Sc4SbS3 [P6_3/mmc], (10-13) facet by r2SCAN+rVV10 -> specific surface energy 1.12 J/m²
Sc2TiN3 [C2/m], (131) facet by DFT (r2SCAN) -> specific surface energy 1.39 J/m²
ordered CaTe0.75S0.25 [R3m], (10-17) facet by DFT (r2SCAN) (remark: may be polar) -> specific surface energy 0.47 J/m²
LiBa3Ti5Ta3O21 [Cmc2_1], (101) facet by DFT (r2SCAN) -> specific surface energy 1.05 J/m²